First-principles data

Q: What does r2SCAN give for Sr2LaSbO6 in R-3 (at 300 K)?
A: The lattice component of thermal conductivity (κl) is 1.4 W/m·K, the lattice thermal conductivity κl in the absence of isotopic disorder is 1.4 W/m·K, the lattice thermal conductivity κL for 100 nm grains is 1.3 W/m·K, the thermal diffusivity due to phonons is 0.64 mm²/s, the CV is 2.24 MJ/(m³ K) and the anharmonic phonon line width in % of frequency (heat-capacity-weighted average) is 7.4.

Task: estimate the r2SCAN result for scandium(III) selenide (Sc₂Se₃) in Immm (evaluated at temperature T = 300 K).
Answer: lattice component of thermal conductivity (κl) 7.4 W/m·K, lattice thermal conductivity κl in the absence of isotopic disorder 7.5 W/m·K, lattice thermal conductivity κL for 100 nm grains 4.4 W/m·K, thermal diffusivity due to phonons 4.6 mm²/s, CV 1.60 MJ/(m³ K) and anharmonic phonon line width in % of frequency (heat-capacity-weighted average) 1.7

Task: estimate the r2SCAN+rVV10 result for Sr₈N₄S in F4̄3m (evaluated at temperature T = 300 K).
Answer: lattice component of thermal conductivity (κl) 2.2 W/m·K, lattice thermal conductivity κl in the absence of isotopic disorder 2.2 W/m·K, lattice thermal conductivity κL for 100 nm grains 1.7 W/m·K, thermal diffusivity due to phonons 1.6 mm²/s, CV 1.40 MJ/(m³ K) and anharmonic phonon line width in % of frequency (heat-capacity-weighted average) 4.8

Q: What does r2SCAN give for sodium aluminum tungstate (NaAlW₂O₈) in C2/c (evaluated at temperature T = 300 K)?
A: The a-axis phonon thermal conductivity κph is 2.6 W/m·K, the lattice thermal conductivity along the b axis is 1.8 W/m·K and the lattice thermal conductivity along the c axis is 1.1 W/m·K.